At the GGA-PBE level, the (11-20) surface of GaAlNAs (R3m) (5.3 Å film) shows a surface energy of 0.37 J/m2.
At the GGA-PBE level, a (001)-oriented rock-salt LiF surface (d<sub>slab</sub> = 9.8 Å) (remark: doubtful: it includes the strain energy of another functional's geometry) shows a surface energy of 0.17 J/m2. In experiments on LiF (Fm-3m), the surface energy is 0.34 J/m² (single crystal, solid-vapour).
According to GGA-PBEsol, a (110)-oriented NiCuO<sub>4</sub> surface (No. 74) (d<sub>slab</sub> = 7.9 Å) has a surface energy of 0.88 J/m2.
According to r²SCAN, a (100)-oriented NaFeAs surface (No. 129) (d<sub>slab</sub> = 9.7 Å) (remark: doubtful: it includes the strain energy of another functional's geometry) has a surface energy of 1.13 J/m2.
According to GGA-PBEsol, the (010) surface of In6P5As (Cm) (12.5 Å film) has a surface energy of 0.70 J/m2.
At the GGA-PBEsol level, a (010)-oriented Au<sub>2</sub>O<sub>3</sub> surface (No. 43) (d<sub>slab</sub> = 9.7 Å) (remark: doubtful: it includes the strain energy of another functional's geometry) shows a surface energy of 1.52 J/m2.
According to GGA-PBEsol, a (001)-oriented B1 PbS surface (d<sub>slab</sub> = 8.8 Å) has a surface energy of 0.31 J/m2.
At the revPBE level, a (311)-oriented CaCl<sub>2</sub> surface (No. 225) (d<sub>slab</sub> = 10.0 Å) (remark: doubtful: it includes the strain energy of another functional's geometry) shows a surface energy of -0.07 J/m2.